First-principles data

compound, system, functional, remark, core-level Al 2p3/2 binding-energy shift (relative to the substrate's own line) [eV]
bare RuAl(110), "surface Al atom (bonded to 6 Ru and 3 Al, and to 2 C of the adsorbate; 0.3 Å below the adsorbate-free surface's top heavy atom) beside intact adsorbed NiCp2, coverage 1.00 per nm²", PBEsol ΔSCF on r2SCAN+rVV10 geometries, "its lab check passed, but had no case like this; partly dissociated, with a bond stretched by over 18%", 0.27